DFT results

BiSbTe3 (space group R3m), sheet, 3 layers; PBE+D3(BJ); mean distance to the nearest neighbour: 3.053 Å; height between the outermost atoms: 27.62 Å; mean spacing of the layers: 10.08 Å